Simulation summary

1. 6R-TaSe2, antimony substituting for selenium (SbSe) (site 2 of 4), 1/16 substitution: r2SCAN+D3(BJ) electronic density of states near the Fermi level (within about 0.4 eV) 0.538 states/eV per atom